First-principles data

Within a mean-field microkinetic model on optB88-vdW//rev-vdW-DF2 (worse than guessing on published processes), thermal atomic layer deposition of ruthenium from (p-cymene)(1,3-cyclohexadiene)ruthenium and CH3CH(CH3)OH on the Ru(0001) surface (doses: 10 Pa for 2 s then 100 Pa for 10 s, with 5 s purges, chd: 1,3-cyclohexadiene, cymene: p-cymene) (remark: this model missed its lab check; the model has no sink for the precursor's carbon, so any that stays limits growth; no growth of Ru, with solid C favoured; that may be false, as this functional puts deposition too far uphill) is found to have a net growth per cycle (GPC) of Ru at 100 °C of 0.00 atoms/nm², a net growth per cycle (GPC) of Ru at 200 °C of 0.00 atoms/nm², a net growth per cycle (GPC) of Ru at 300 °C of 0.00 atoms/nm² and a net growth per cycle (GPC) of Ru at 400 °C of 0.00 atoms/nm².